Simulation summary

compound & space group & functional & result \\
\hline
CH$_3$Cl$_3$Sn & Pnma & r2SCAN + SOC & hole-band spin splitting 0.00 meV; spin-splitting parameter α of the valence band 0.00 eV Å; conduction band spin-splitting energy 0.00 meV; CB spin-splitting coefficient α 0.00 eV Å \\
K$_3$AsSe$_3$ & P2$_1$3 & r2SCAN + SOC & hole-band spin splitting 30 meV; conduction band spin-splitting energy 13 meV \\
CaAgSbTe3 & P21/m & r2SCAN + SOC & hole-band spin splitting 0.00 meV; spin-splitting parameter α of the valence band 0.00 eV Å; conduction band spin-splitting energy 0.00 meV; CB spin-splitting coefficient α 0.00 eV Å \\
Bi3ScS6 & P21/m & r2SCAN + SOC & hole-band spin splitting 0.00 meV; spin-splitting parameter α of the valence band 0.00 eV Å; conduction band spin-splitting energy 0.00 meV; CB spin-splitting coefficient α 0.00 eV Å \\